Simulation summary

Compound, Symmetry, Theory, Result
RhGa, P213, r2SCAN, wavelength of the dip in reflectivity 460 nm; dip reflectance 38 %
TiPt12In3, P4/mmm, r2SCAN, C11 307 GPa; C12 188 GPa; C13 188 GPa; C33 301 GPa; C44 90.1 GPa; C66 95.3 GPa